Calculated properties

crystal & symmetry & experiment & functional & result \\
\hline
zinc-blende cadmium sulfide & F$\bar{4}$3m, no. 216 & band gap 2.4 eV (sphalerite) & HSE06 hybrid DFT & calculated least direct gap 2.11 eV \\
LaAsTe & Pnma, no. 62 & - & r²SCANh & calculated least direct gap 0.59 eV; density 6.56 g/cm³; energy above competing phases -43 meV/atom \\
Ta$_{2}$Cu$_{3}$Tl$_{3}$S$_{8}$ & C2, no. 5 & - & HSEsol & calculated least direct gap 3.00 eV; density 6.02 g/cm³; energy above competing phases -5 meV/atom \\
Cs3AuGe4 & Pmmn & - & HSE06 hybrid DFT & calculated least direct gap 1.45 eV \\